{"formula": "InAlGa2P2Sb2", "sg": "P1", "xc": "MS2", "remark": "doubtful: it includes the strain energy of another functional's geometry", "mixing energy relative to InGa₃P₂Sb₂ and InAl₃P₂Sb₂ in the C2 structure [meV per atom]": 0.455}
{"formula": "InAl₂GaP₂Sb₂", "sg": "P1", "xc": "MS2", "remark": "doubtful: it includes the strain energy of another functional's geometry", "mixing energy relative to InGa₃P₂Sb₂ and InAl₃P₂Sb₂ in the C2 structure [meV per atom]": 1.184}